Calculated properties

compound  symmetry  functional  result
SrBiPtO6  P312  r2SCAN meta-GGA  log moment slope with log volume 0.06; hydrostatic bulk modulus 83.4 GPa
Cs2GeI2Cl4  I4/mmm, tetragonal  r2SCAN+rVV10  formation energy -1.46 eV/atom